Calculated properties

Co4 Mo1 Ta1 [F-43m, No. 216]
functional: optB88-vdW
energy of formation: -0.1 eV per atom

CdZn2WAs4 [I-42m]
functional: r²SCAN
lowest optical phonon at the zone centre (negative if imaginary): 47.88 cm⁻¹

Au2 Ga2 Sn1 [P-3m1, No. 164]
functional: r²SCAN
lattice constant a: 4.282 Å
lattice constant c: 6.596 Å
density: 10.34 g/cm³
mean distance to the nearest neighbour: 2.667 Å

Zr4Te7Se [P3m1]
functional: r2SCAN+rVV10
remark: doubtful: it includes the strain energy of another functional's geometry
energy of mixing from ZrTe2 and ZrSe2 in the P-3m1 structure: 4.558 meV/atom

Au10InSn [C2/m]
functional: vdW-DF3-opt2
energy of formation: 0.0 eV per atom

Al3 As3 Ga1 P1 [Cm, No. 8]
functional: r2SCAN+D3(BJ)
remark: without LO-TO splitting
top optical phonon: 426 cm⁻¹

Hg2 Mg2 Te5 Zn1 [R3m, No. 160]
functional: HSE
computed smallest direct gap: 1.101 eV

Co1 Ti2 [I4/mcm, No. 140]
functional: HSE
lowest optical phonon at the zone centre (negative if imaginary): 147.6 cm⁻¹